1. smithsonite (ZnCO3), under 6 GPa pressure: HSE theoretical minimum direct band gap 6.905 eV
2. Ce2N2S [P-3m1]: GGA-PBEsol bulk modulus B0 125 GPa
3. CdMgS2 [P4/mmm]: GGA-PBEsol volume per atom 18.7 Å³/atom
4. ordered Hf0.25Zr0.5Ti0.25N [P-6m2, no. 187]: PET-MAD-S 1.6 (machine-learned potential) elastic stiffness coefficient c44 146.1 GPa, Poisson's ratio from the Hill-averaged bulk and shear moduli 0.203, longitudinal sound speed in the polycrystalline material 7.390 km/s, polycrystalline shear wave velocity 4.513 km/s, θD^el 661.5 K
5. HfAuZnIn [F-43m, no. 216]: PET-OMAD-S (machine-learned potential) lowest zone-center optical phonon frequency (negative if imaginary) 93.10 cm^-1
6. Cs2SrCdCl6 [Fm-3m]: PET-OMAD-S (machine-learned potential) volume per atom 31.5 Å³/atom
7. Na3Ag2AuF6 [C2/m]: GGA-PBEsol average distance from Ag to its 2 nearest neighbors 2.057 Å, average distance from Au to its 2 nearest neighbors 1.985 Å
8. Mg4TaPN6 [Cm]: PET-OMAD-S (machine-learned potential) volume per atom 12.1 Å³/atom
9. NiAu3 [P4/mmm, no. 123]: MACE-MPA-0 (machine-learned potential) enthalpy of formation 0.05 eV per atom
10. CaGeF6 [R-3, no. 148]: r²SCAN electron band mass 0.68 m0
11. LiInS2 [P-3m1, no. 164]: TASK electron band mass 0.46 m0
12. InAl5Sb6 [C222]: r²SCAN volume per atom 30.3 Å³/atom
13. Ag2CdSiS2Se2 [Fmm2, no. 42]: GGA-PBEsol enthalpy of formation -0.38 eV per atom
14. W7Ge [Pm-3, no. 200]: GGA-PBEsol volume per atom 15.6 Å³/atom
15. ordered Ge0.125Si0.875 [I-42m, no. 121], biaxially strained by +3% in the (001) plane: r²SCAN lattice parameter a 5.629 Å, c 10.69 Å, density 2.640 g cm⁻³, average nearest-neighbour interatomic distance 2.389 Å, shortest bond length from Ge to its first coordination sphere 2.429 Å, maximum distance from Ge to its first-shell neighbors 2.429 Å
16. ZnCd3Te3Se [R3m]: GGA-PBEsol volume per atom 31.0 Å³/atom
17. ordered Ta0.5Nb0.5CoSi [P-4m2, no. 115], (001)-plane biaxial strain: +1.5%, cell clamped out of plane: r²SCAN (remark: without LO-TO splitting) maximum zone-center phonon frequency (no LO-TO splitting) 376 cm^-1
18. RbCu4S3 [P4/mmm, no. 123]: r²SCAN theoretical Eg 0.00 eV
19. ordered Cs1.5Li1.5As [R-3m, no. 166]: MACE-MPA-0 (machine-learned potential) volume per atom 34.7 Å³/atom
20. AlInPBi [Pmm2]: GGA-PBEsol enthalpy of formation -0.06 eV per atom
21. Ge13C [I-4m2, no. 119], biaxially strained by -2% in the (001) plane: GFN1-xTB (tight binding) volume per atom 22.1 Å³/atom
22. MgGa2Te4 [P-42m, no. 111]: rMGGAC theoretical minimum direct band gap 1.938 eV
23. Sr2CaSnTe2Se2 [P2/m, no. 10], +3.6% shear deformation between [001] and [010]: HSE theoretical minimum direct band gap 2.313 eV
24. CaLi2AlS4 [I-42m, no. 121]: PBEsol+D3(BJ)+SOC density of electronic states g(E) within roughly 0.2 eV on either side of the Fermi level 0.813 states/eV per atom